## Hf3S4Se2, 2D sheet, ε_biax = -0.75% in plane
r2SCAN meta-GGA results
computed E_g: 1.23 eV

## SrYZnTaO6 [F-43m, no. 216]
MACE-MPA-0 (machine-learned potential) results
average volume per atom: 12.8 A^3/atom

## FeNi2O4 [Fd-3m], -0.75% biaxial strain in the (001) plane
SevenNet-0 (machine-learned potential) results
strain energy E_s: 0.447 meV/atom
average in-plane stress (tensile positive): -0.932 GPa

## V2TaNbO8 [C2/m], +3% biaxial strain in the (100) plane
DFT-LDA results
lattice parameter a: 8.907 Å
b: 6.052 Å
length of lattice vector c: 4.782 Å
density: 6.490 g/cc
avg. NN distance r_NN: 1.975 Å
d_min(O–first shell): 1.971 Å

## In3Al3P2Sb4 [P3m1, no. 156]
DFT (PBEsol) results
average volume per atom: 28.8 A^3/atom

## ordered Sn0.5Si1.5GeC [Cm, no. 8], biaxially strained by -0.5% in the (010) plane
DFT (PBE) results
longest Ge–X distance (X = first-shell neighbor): 3.062 Å
lattice strain Δd/d_0 of the (010) planes: 0.157 %

## ordered Si0.5Ge0.5 [Imm2, no. 44], [100] axis strained uniaxially by -1.6%
GFN1-xTB (tight binding) results
computed lowest direct band-gap energy E_dir: 0.243 eV

## ordered AgCl0.5Br0.5 [P4/mmm, no. 123]
GFN1-xTB (tight binding) results
energy per atom referenced to the R-3m atomic arrangement: 9.810 meV/atom